Within r²SCAN + Boltzmann transport with a constant relaxation time, ZrCu2Zn (Fm-3m) (r2SCAN structure) (remark: this method missed its lab check on Hall coefficients for a constant mean free path) is found to have an ordinary Hall coefficient for ω_cτ ≪ 1 at 295 K (R_H < 0 for electrons) of 1.05 ×10⁻¹⁰ m³/C. Within LAK + Boltzmann transport with a constant mean free path, orthorhombic ZrRhP (Pnma, No. 62) (structure optimized with r2SCAN, axes chosen so that c > a > b) (remark: the same calculation in r2SCAN missed its lab check; its Fermi surface is small, so slight doping could change this greatly; the mean Hall coefficient's sign depends on the scattering that is assumed) is found to have an ordinary low-field Hall coefficient R_H for B ∥ a at 295 K (negative for electrons) of 17.9 ×10⁻¹⁰ m³/C, a 295 K ordinary Hall coeff. (low field, B along b, − for electrons, + for holes) of 19.3 ×10⁻¹⁰ m³/C, a R_H (ordinary, B → 0, B ∥ c, T = 295 K, negative if electron-like) of 116 ×10⁻¹⁰ m³/C and an orientationally averaged weak-field ordinary Hall coefficient at 295 K of 51.0 ×10⁻¹⁰ m³/C. orthorhombic Ru₃Al₂B₂ (Cmmm, No. 65) (structure optimized with r2SCAN, axes chosen so that b > a > c) was studied in HSE06 + Boltzmann transport with a constant relaxation time (remark: the same calculation in r2SCAN missed its lab check on Hall coefficients for a constant mean free path), where its ordinary low-field Hall coefficient R_H for B ∥ a at 295 K (negative for electrons) equals 2.01 ×10⁻¹⁰ m³/C, its 295 K ordinary Hall coeff. (low field, B along b, − for electrons, + for holes) equals 3.04 ×10⁻¹⁰ m³/C, its R_H (ordinary, B → 0, B ∥ c, T = 295 K, negative if electron-like) equals 4.17 ×10⁻¹⁰ m³/C and its orientationally averaged weak-field ordinary Hall coefficient at 295 K equals 3.07 ×10⁻¹⁰ m³/C. hexagonal YPt₂B (P6₂22, No. 180) (r2SCAN-optimized geometry) was studied in HSE06 + Boltzmann transport with a constant relaxation time (remark: the same calculation in r2SCAN missed its lab check on Hall coefficients for a constant mean free path; the mean Hall coefficient's sign depends on the scattering that is assumed), where its ordinary low-field Hall coefficient R_H for B ∥ a at 295 K (negative for electrons) equals -28.3 ×10⁻¹⁰ m³/C, its R_H (ordinary, B → 0, B ∥ c, T = 295 K, negative if electron-like) equals -31.4 ×10⁻¹⁰ m³/C and its orientationally averaged weak-field ordinary Hall coefficient at 295 K equals -29.4 ×10⁻¹⁰ m³/C. Within LAK + Boltzmann transport with a constant mean free path, Heusler Ni₂TaAl (r2SCAN-optimized geometry) (remark: the same calculation in r2SCAN missed its lab check; the lattice has imaginary phonons at 295 K in one or more functionals) is found to have an ordinary Hall coefficient for ω_cτ ≪ 1 at 295 K (R_H < 0 for electrons) of 2.85 ×10⁻¹⁰ m³/C. tetragonal V₂H (I4₁/amd, No. 141) (r2SCAN-optimized geometry) was studied in PBEsol + Boltzmann transport with a constant relaxation time (remark: the same calculation in r2SCAN missed its lab check on Hall coefficients for a constant mean free path), where its ordinary low-field Hall coefficient R_H for B ∥ a at 295 K (negative for electrons) equals 1.88 ×10⁻¹⁰ m³/C, its R_H (ordinary, B → 0, B ∥ c, T = 295 K, negative if electron-like) equals 1.03 ×10⁻¹⁰ m³/C and its orientationally averaged weak-field ordinary Hall coefficient at 295 K equals 1.59 ×10⁻¹⁰ m³/C. Within r²SCAN + Boltzmann transport with a constant relaxation time, monoclinic Ca₂Ir₂Si (C2/c, No. 15) (r2SCAN-relaxed structure, b < c < a) (remark: this method missed its lab check on Hall coefficients for a constant mean free path; so anisotropic that a polycrystal's value can lie far from the mean) is found to have an orientationally averaged weak-field ordinary Hall coefficient at 295 K of 1.54 ×10⁻¹⁰ m³/C. BaAl2Si2 (I4/mmm) (r2SCAN structure) was studied in HSE06 + Boltzmann transport with a constant relaxation time (remark: the same calculation in r2SCAN missed its lab check on Hall coefficients for a constant mean free path; a component's sign depends on the scattering that is assumed), where its ordinary low-field Hall coefficient R_H for B ∥ a at 295 K (negative for electrons) equals 8.88 ×10⁻¹⁰ m³/C, its R_H (ordinary, B → 0, B ∥ c, T = 295 K, negative if electron-like) equals -6.91 ×10⁻¹⁰ m³/C and its orientationally averaged weak-field ordinary Hall coefficient at 295 K equals 3.62 ×10⁻¹⁰ m³/C.